Computed values

formula, theory, remark, result
"C_Si at the a-Y0.33Si0.67/Si contact (sample 2, plane 1, site 3, neighbours: 2 Y, 3 Si)", "r²SCAN (our DFT code, on VASP's structure)", -, "segregation energy ΔE_seg vs. bulk -0.156 eV; change in electron barrier height (ΔΦB,n) -0.192 eV"
"sample 14 of the contact of amorphous Ti0.50Si0.50 on silicon with Si replaced by S at plane 2, site 1 (4 Si neighbours)", "a tunnelling model on r²SCAN (VASP, unrelaxed)", -, log₁₀ of contact resistivity ρc in Ω-cm² -9.44
a Σ3(111) grain boundary in Ir with P for its roomy atom, PET-MAD (a learned potential), -, energy of segregation per defect -0.522 eV; grain boundary energy (GBE) -1.24 J m-2; volume expansion per unit boundary area 1.60 Å
"Σ17(223) GB of Ir co-doped with H at interstitial position 2, C at interstitial position 3, N on the spacious Ir site and P on the compact Ir site", "LDA (CP2K, unrelaxed, minimal basis)", -, RA 0.5966 fΩ m²
O/Co(1 ML)/Os(0001) (ε = -3%), "r²SCAN (VASP, four layers)", -, adsorption energy of oxygen at a coverage of 1/4 ML -3.19 eV; incremental adsorption energy of O from 1/4 to 1/2 ML coverage -2.57 eV; E_ads(O) from 1/2 to 1 ML -1.81 eV
"a Σ11(113) grain boundary in Cu with H in hole 1 and its roomy atom taken out and Si for its tight atom, in a 2-fold cell", "r²SCAN (CP2K, on a learned potential's structure)", -, RA 0.4542 fΩ m²
(10-14) grain boundary in Ru with C at interstitial site 2 and a vacancy at the expanded site, PET-MAD (a learned potential), -, energy of segregation per defect -0.624 eV; grain boundary energy (GBE) 2.12 J m-2; volume expansion per unit boundary area 0.735 Å
"Si hopping along O-Ge(for Si⁴⁺)-O in amorphous SiO2, model C (around 33: Si-O-Si 126° and 155°)", PET-MAD (a learned potential), -, total-energy change for the migration step 0.892 eV; activation energy for migration 1.48 eV
O on Pd/Ag/Pd(111) (ε = +2%), PET-MAD (a learned potential), -, adsorption energy of oxygen at a coverage of 1/4 ML -2.20 eV; incremental adsorption energy of O from 1/4 to 1/2 ML coverage -1.50 eV; E_ads(O) from 1/2 to 1 ML -0.139 eV; ω⊥ of adsorbed O at θ = 1/4 ML 431 1/cm
"Ga_Si at the a-Ti0.50Si0.50/Si contact (sample 3, plane 1, site 4, neighbours: 4 Ti, 4 Si)", r2SCAN meta-GGA, -, ΔV on dopant incorporation 2.14 Å³; residual energy after dopant removal 0.0020 eV; residual volume change after dopant removal (absolute value) 0.14 Å³
oxidative addition of the H3Si–F bond to SiHI, "OrbMol (a learned potential, on PBE0 structures)", -, precursor complex binding energy 23.51 kJ mol⁻¹; energy barrier of the insertion reaction 28.47 kJ mol⁻¹
"Ga for Ge in plane 4 (site 3, with 1 Ge and 3 Si as neighbours) at a contact of amorphous Ti0.50(Si,Ge)0.50 on Si0.5Ge0.5, sample 2", "PET-MAD (a learned potential, unrelaxed)", -, segregation energy ΔE_seg vs. bulk -0.00879 eV
O/Cu(111), r²SCAN (VASP), -, adsorption energy of oxygen at a coverage of 1/4 ML -1.73 eV; incremental adsorption energy of O from 1/4 to 1/2 ML coverage -0.337 eV; E_ads(O) from 1/2 to 1 ML 1.12 eV; work function change at 1/4 ML 0.89 eV; ω⊥ of adsorbed O at θ = 1/4 ML 477 1/cm
Σ5(310) GB in W with interstitial B at site 1, "LDA (CP2K, unrelaxed, minimal basis)", -, RA 0.7068 fΩ m²
O/Zn(1 ML)/V(110) (ε = -4.5%), PET-MAD (a learned potential), -, adsorption energy of oxygen at a coverage of 1/4 ML -2.50 eV; incremental adsorption energy of O from 1/4 to 1/2 ML coverage -1.87 eV; E_ads(O) from 1/2 to 1 ML 0.0597 eV; ω⊥ of adsorbed O at θ = 1/4 ML 415 1/cm
"a Σ3(111) grain boundary in Cu, second form, with its roomy atom taken out and S for its tight atom, in a 4-fold cell", PET-MAD (a learned potential), -, energy of segregation per defect -0.109 eV; grain boundary energy (GBE) 0.799 J m-2; volume expansion per unit boundary area 1.03 Å
Σ13(320) grain boundary in Mo with C in hole 1 and C in hole 3 and O for its tight atom, PET-MAD (a learned potential), -, energy of segregation per defect -1.36 eV; grain boundary energy (GBE) -0.144 J m-2; volume expansion per unit boundary area 0.695 Å
"Sb for Ge in the film (site 5, with 2 Ti, 2 Ge and 2 Si as neighbours) at a contact of amorphous Ti0.50(Si,Ge)0.50 on Si0.5Ge0.5, wide sample 9", r2SCAN meta-GGA, -, ΔV on dopant incorporation 5.48 Å³; residual energy after dopant removal 0.0012 eV; residual volume change after dopant removal (absolute value) 0.064 Å³
oxygen on a monolayer of Os on Pt on Re(0001) at -2% strain, r²SCAN (our DFT code), may be unconverged, work function change at 1/4 ML 0.01 eV
Ru (10-13) GB with S_i (site 1) + V_Ru (tight site), PET-MAD (a learned potential), -, energy of segregation per defect -0.398 eV; grain boundary energy (GBE) 1.67 J m-2; volume expansion per unit boundary area 1.08 Å
"P_Si at the a-Ti0.50Si0.50/Si contact (sample 14, plane 2, site 2, neighbours: 2 Ti, 3 Si)", r2SCAN meta-GGA, -, ΔV on dopant incorporation 2.27 Å³; residual energy after dopant removal 0.00065 eV; residual volume change after dopant removal (absolute value) 0.26 Å³
O2 on Ta(110) at an oxygen coverage of 1/4 ML, the mean of r²SCAN and BEEF-vdW, -, activation energy for O2 dissociation 0.00 eV; dissociative ΔE_ads of O2 -9.34 eV; work function of the surface before the arrival of O2 4.60 eV
Si jump along O–Si(IV)–O around site 32 (120° and 133° Si–O–Si angles) in +2.0%-strained a-SiO2 (structural model E), PET-MAD (a learned potential), -, total-energy change for the migration step 0.256 eV; activation energy for migration 0.967 eV
W Σ3(111) with substitutional S at the compressed GB site, "r²SCAN (VASP, on a learned potential's structure, coarse mesh)", -, energy of segregation per defect -3.09 eV; grain boundary energy (GBE) -0.153 J m-2
"O* on Ru_ML/Pt(111) after O2 exposure (30 L, T = 400 K)", PET-MAD (a learned potential), -, differential O adsorption energy at the final coverage -2.50 eV; ⟨E_ads(O)⟩ -3.45 eV
"S-doped a-Ti0.50(Si,Ge)0.50/Si0.5Ge0.5 contact (sample 2, dopant on Ge site 3 in plane 4, with 1 Ge and 3 Si neighbors)", "PET-MAD (a learned potential, unrelaxed)", -, segregation energy ΔE_seg vs. bulk -0.223 eV
Σ7(123) grain boundary in Mo (structure 2) with C at interstitial site 1, r2SCAN meta-GGA, -, energy of segregation per defect -2.08 eV; grain boundary energy (GBE) 1.53 J m-2; volume expansion per unit boundary area 0.397 Å; RA 0.935 fΩ m²
Σ5 (310) boundary in copper containing a substitutional oxygen impurity at the expanded site, PET-MAD (a learned potential), -, energy of segregation per defect -0.595 eV; grain boundary energy (GBE) 0.473 J m-2; volume expansion per unit boundary area 1.08 Å
"Ge migration along Si⁰–C–O (C on the Si²⁺ site) at the Si(001)/SiO2 interface under +4.0% strain (model B, entry 12, Si–Si = 2.34 Å, ∠Si–O–Si = 138°)", "r²SCAN (CP2K, on a learned potential's structure)", -, formation energy E_f relative to the atom in bulk crystalline Si 2.54 eV; total-energy change for the migration step -2.87 eV
O on Ag(111) under -1% strain, PET-MAD (a learned potential), -, adsorption energy of oxygen at a coverage of 1/4 ML -1.38 eV; incremental adsorption energy of O from 1/4 to 1/2 ML coverage -0.121 eV; E_ads(O) from 1/2 to 1 ML 1.16 eV; ω⊥ of adsorbed O at θ = 1/4 ML 383 1/cm
"sample 17 of the contact of amorphous Ti0.50Si0.50 on silicon with Si replaced by B at plane 3, site 1 (4 Si neighbours)", "r²SCAN (our DFT code, unrelaxed)", -, "segregation energy ΔE_seg vs. bulk -0.646 eV; change in electron barrier height (ΔΦB,n) 0.500 eV"
"As for Si in plane 1 (site 4, with 3 Ti and 3 Si as neighbours) at a contact of amorphous Ti0.50Si0.50 on Si, wide sample 1", "r²SCAN (VASP, relaxed)", -, "segregation energy ΔE_seg vs. bulk -0.527 eV; change in electron barrier height (ΔΦB,n) -0.0352 eV; ΔV on dopant incorporation 4.12 Å³"